Formula; Space group; Method; Result
TlHgAuTe2; P2/c; r²SCAN+rVV10; mean atomic volume 31 A^3/atom
YScPd4Sn2; R-3m; r²SCAN; "unscreened intraband plasma energy 4.51 eV; lowest principal unscreened plasma frequency 4.05 eV; lowest plasmon frequency 12.85 eV; localized surface plasmon resonance quality factor −ε_1/ε_2 at 633 nm 0.36; fraction of incident sunlight absorbed by an opaque specimen 45 %; daylight transmission at 10 nm thickness 41 %"
monoclinic Hf-Pd compound Hf3Pd7; C2/m; r²SCAN; "reflectance (λ = 450 nm) 51 %; reflectance (λ = 550 nm) 48 %; reflectance (λ = 633 nm) 49 %; reflectance (λ = 650 nm) 49 %"
monoclinic thallium thulium scandium selenide Tl3TmSc2Se6; C2/m; r²SCAN+rVV10 shifted to the HSE06 gap; "n_a(589 nm) 3.15; b-axis refractive index at 589 nm 3.16; refractive index at 589 nm normal to the ab plane 3.39"